Simulation summary

formula	symmetry	case	theory	remark	result
intermetallic Pd2Al3	P-3m1	free-standing (10-10) slab, 0.44 nm thick,, 4 atomic planes, top and bottom surfaces terminated by aluminum	RPBE on rescaled r2SCAN geometries	-	density of states at the Fermi level 0.431 states/(eV atom)
intermetallic PtAl2	Fm-3m	free-standing (110) slab, 0.42 nm thick,, number of atomic layers N = 2	PBEsol + non-self-consistent spin-orbit coupling on rescaled r2SCAN geometries	-	density of states at the Fermi level 0.844 states/(eV atom)
NiAl	Pm-3m	randomly placed Ar atoms on Al sites, 2.8 per 100 lattice sites, or 6% of the Al sites	DFT-PBEsol	many defects may have changed form on relaxing	density of states at the Fermi level 0.42 states/(eV atom)
ScAl	Pm-3m	free-standing 1.43 nm thick (110) film, 6 atomic layers	RPBE on rescaled r2SCAN geometries	-	density of states at the Fermi level 0.454 states/(eV atom)
RuSi	Pm-3m	free-standing 0.96 nm diameter [110] nanowire, 24 atoms per repeat, as Ru12Si12	RPBE on rescaled r2SCAN geometries	-	density of states at the Fermi level 0.395 states/(eV atom)
Pt2Si (platinum silicide)	I4/mmm	free-standing (001) slab, 1.89 nm thick,, 13 atomic planes, top and bottom surfaces terminated by silicon	PBEsol on rescaled r2SCAN geometries	-	density of states at the Fermi level 0.385 states/(eV atom)
intermetallic Al3Hf	I4/mmm	free-standing (101) slab, 1.16 nm thick,, Al3Ti-type (D022), 13 atomic planes, Al termination on both sides, truncated 0.90 Å above the next Al layer	RPBE on rescaled r2SCAN geometries	partly reconstructed from the ideal cut	density of states at the Fermi level 0.273 states/(eV atom)
WC (tungsten carbide)	P-6m2	molybdenum atoms randomly occupying tungsten lattice sites, W-site fraction 24%, overall site fraction 11.8/100	LDA on PBEsol geometries	-	density of states at the Fermi level 0.18 states/(eV atom)
W	Im-3m	chlorine atoms randomly occupying tungsten lattice sites, 12.0 defects per 100 lattice sites	DFT-PBEsol	the lattice partly rebuilt itself on relaxing	density of states at the Fermi level 0.50 states/(eV atom)
TaN	P-6m2	free-standing 1.3 nm thick (0001) film, 9 atomic layers, both faces Ta-terminated, with 6.7 O atoms/nm² adsorbed in an ordered layer on the top face	RPBE on rescaled r2SCAN geometries	a slightly lower magnetic state may exist	density of states at the Fermi level (per atom of the conductor) 0.338 states/(eV atom)
NbAs (niobium arsenide)	I41md	free-standing (100) slab, 0.69 nm thick,, 4 atomic planes, ordered array of 2.4 N adatoms per nm² on the upper surface	PBEsol on rescaled r2SCAN geometries	functionals differ widely on its moments	density of states at the Fermi level (per atom of the conductor) 0.754 states/(eV atom)
Al	Fm-3m	randomly placed Ge atoms on Al sites, 25.0 per 100 lattice sites	LDA on PBEsol geometries	-	density of states at the Fermi level 0.41 states/(eV atom)
intermetallic Al3Sc	Pm-3m	free-standing (110) slab, 1.3 nm thick,, 9 atomic planes, Al termination on each side, ordered Cl adsorption on the top surface at 4.2 atoms nm⁻²	RPBE on rescaled r2SCAN geometries	-	density of states at the Fermi level (per atom of the conductor) 0.435 states/(eV atom)
intermetallic CuAl2	I4/mcm	argon atoms randomly occupying aluminum lattice sites, Al-site fraction 4%, overall site fraction 2.9/100	LDA on PBEsol geometries	many defects may have changed form on relaxing	density of states at the Fermi level 0.33 states/(eV atom)
Ru	P63/mmc	palladium atoms randomly occupying ruthenium lattice sites, 3.1 defects per 100 lattice sites	DFT-PBEsol	-	density of states at the Fermi level 0.88 states/(eV atom)
RhAl	Pm-3m	randomly placed W atoms on Rh sites, 2.8 per 100 lattice sites, or 6% of the Rh sites	DFT-PBEsol	-	density of states at the Fermi level 0.23 states/(eV atom)